| compound | space group | system | theory | remark | result | experimental value |
|---|---|---|---|---|---|---|
| V₂O₃ | R-3, rhombohedral | Ti_V (site 2 of 3), 25% Ti substitution | DFT-r2SCAN | doubtful: it relaxed to a cell whose proportions differ from the given one's by over 8% | density of states within about 0.4 eV of the Fermi level 0.398 states/eV per atom; spin polarisation near the Fermi level 96.99 %; net spin moment of the cell 7 μB; largest spin moment on one atom 1.945 μB | - |
| MoIr₃O₈ | R-3, rhombohedral | F_O (next to 3 Ir), site fraction 1/16 | DFT (LDA) | - | density of states within about 0.4 eV of the Fermi level 0.385 states/eV per atom | - |
| Zr₂TaRh | P4/mmm, tetragonal | - | rev-vdW-DF2 | - | density of states within about 0.4 eV of the Fermi level 0.907 states/eV per atom | - |
| Bi₂CuO₄ | I4/mmm, tetragonal | Au_Cu, site fraction 1/5 | BEEF-vdW | - | density of states within about 0.4 eV of the Fermi level 0.212 states/eV per atom | - |
| ZrTi₃C₂S₂ | P3m1, trigonal | V_S⁰ (next to 6 Ti), 32 atoms per supercell | DFT-HSE06 | - | density of states within about 0.4 eV of the Fermi level 0.272 states/eV per atom | - |
| CuCo₂Te₄ | I4₁/amd, tetragonal | - | DFT-PBEsol | - | density of states within about 0.4 eV of the Fermi level 0.425 states/eV per atom | - |
| Nb₄AlSiC₂ | P-6m2, hexagonal | Ge_Si, site fraction 1/4 | DFT-r2SCAN | - | density of states within about 0.4 eV of the Fermi level 0.370 states/eV per atom | - |
| Ti5Rh3 | Im-3m | neutral Rh-on-Ti antisite (next to 8 Ti), 32-atom cell | HSEsol | - | density of states within about 0.4 eV of the Fermi level 0.705 states/eV per atom | - |
| Ti₂Ru₃IrAl₂ | P4/mmm, tetragonal | Co_Ru (next to 4 Al and 4 Ti), site fraction 1/12 | DFT (LDA) | - | density of states within about 0.4 eV of the Fermi level 0.318 states/eV per atom | - |
| BaCuBi | P-6m2, hexagonal | Ag_Cu, site fraction 1/8 | vdW-DF2 | - | density of states within about 0.4 eV of the Fermi level 0.294 states/eV per atom | - |
| Co5CuAl6 | Cmmm | Mn substituting for Co (site 3 of 3), 10% Mn | DFT-r2SCAN | - | density of states within about 0.4 eV of the Fermi level 0.426 states/eV per atom; spin polarisation near the Fermi level 4.94 %; largest spin moment on one atom 2.899 μB | - |
| Sc₃In₂Al | P4/mmm, tetragonal | Cd_In, site fraction 1/8 | rVV10 | - | density of states within about 0.4 eV of the Fermi level 0.850 states/eV per atom | - |
| ZrTa₂N₄ | Cmcm, orthorhombic | - | vdW-DF3-opt2 | - | density of states within about 0.4 eV of the Fermi level 0.384 states/eV per atom | - |
| RuRhCoAl3 | P3m1 | Cd substituting for Al (next to 6 Al, 3 Co, 2 Rh and 3 Ru), 1 in 18 | DFT-PBEsol | - | density of states within about 0.4 eV of the Fermi level 0.388 states/eV per atom | - |
| D022 VPt₃ | - | - | DFT-r2SCAN | - | density of states within about 0.4 eV of the Fermi level 0.849 states/eV per atom; spin polarisation near the Fermi level 35.91 %; largest spin moment on one atom 1.310 μB | VPt3 (phase not stated): ordered moment = 1 μB (for V, 1.7 K, atomically ordered) |
| Nb₆RuAu | Pm-3, cubic | Co_Ru, site fraction 1/4 | HISS | - | density of states within about 0.4 eV of the Fermi level 0.638 states/eV per atom | - |